magnesium manganese tin oxide MgMn2SnO6 [R3, no. 146] by DFT-r2SCAN => site magnetic moment (max.) 3.90 μB, spontaneous magnetization 0.87 T, lowest energy among non-FM spin configurations, referenced to FM 7 meV per magnetic atom